DFT results

According to HSE06 on r2SCAN geometries, an O atom (bonded to 2 In and 1 Zn; 2.89 Å from the defect) at an O vacancy with one H 2.5 Å away (charge -1; as H on metal; the missing O was bonded to 3 In and 1 Zn; the metals nearest to the vacant site are In at 1.6 Å, In at 1.8 Å, Zn at 2.7 Å, In at 2.7 Å and In at 3.3 Å) in a-InGaZnO (In:Ga:Zn = 5:1:3) (remark: such values missed their lab check; a learned potential made the glass; metals trap two of the electrons, and in HSE06 such forms are almost never as stable as charge +1) has a NQCC C_Q for ¹⁷O of 5.61 MHz.
At the HSE06 on r2SCAN geometries level, an O atom (bonded to 2 In and 2 Zn; 3.34 Å from the defect) at interstitial H (charge +1; as a hydroxyl; nearest metals Zn at 2.4 Å, In at 2.7 Å, In at 2.7 Å, In at 2.8 Å and Zn at 2.9 Å) in a-InGaZnO (In:Ga:Zn = 2:1:2) (remark: such values missed their lab check; a learned potential made the glass) shows a NQCC C_Q for ¹⁷O of 2.38 MHz.